DFT results

* Pd(100)|MgO|NiO|NiO at +2% strain: our DFT code (r2SCAN) work function 3.87 eV, ordering energy 130 meV, film's stress -7.89 N/m, work of separation 1.05 J/m²
* Ag(100)/NiO/MgO heterostructure under 0.3% compressive strain: VASP (PBE+U) work function 2.83 eV, ordering energy 49.6 meV, work of separation 0.448 J/m²